Q: What does HSE06 hybrid DFT give for a pair made of an oxygen-on-arsenic substitution and antisite gallium on the arsenic sublattice (O_As–Ga_As) in GaAs (lowest-energy configuration for each charge state) (remark: the spin is unsure; it may have changed its form)?
A: The change in formation energy at +2% biaxial strain in the (001) plane in the most favourable orientation (charge +1, Fermi level at the valence band top) is 55 meV and the change in formation energy at -1% strain under uniaxial stress along [110] in the most favourable orientation (charge +1, Fermi level at the valence band top) is -89 meV.